Calculated properties

germanium (Fd-3m, #227), Fe substituting for Ge at the 30° Shockley partial, Burgers vector 1/6⟨112⟩, line along ⟨110⟩, glide plane (111), core structure: glide set, with its core atoms paired along the line, one defect per 16.1 Å of line
functional: r2SCAN
remark: not checked against measurements
charge transition level ε(0/-1) in the bulk, relative to the VBM: 0.04 eV

GaAs (F-43m), Zn on Ga's site at the Ga core of the Lomer edge dislocation, Burgers vector 1/2⟨110⟩, line along ⟨110⟩, glide plane (001), core structure: 5/7 ring, one defect per 16.0 Å of line
functional: HSE06 on r²SCAN geometries
remark: not checked against measurements; includes the potential of a charged line, which depends on the cell; the crystal between the cell's cores is strongly sheared
+1/-1 charge-state transition energy at the dislocation core, referenced to the bulk valence band edge: 0.43 eV

SiC (F-43m), B on Si's site at the C core of the 90° Shockley partial, Burgers vector 1/6⟨112⟩, line along ⟨110⟩, glide plane (111), core structure: glide set, with the double-period reconstruction, one defect per 12.3 Å of line
functional: r2SCAN
remark: not checked against measurements
+1/0 charge-state transition energy at the dislocation core, referenced to the bulk valence band edge: 0.56 eV
0/-1 charge-state transition energy at the dislocation core, referenced to the bulk valence band edge: 1.04 eV
charge transition level ε(+1/0) in the bulk, relative to the VBM: 0.01 eV
charge transition level ε(0/-1) in the bulk, relative to the VBM: 0.13 eV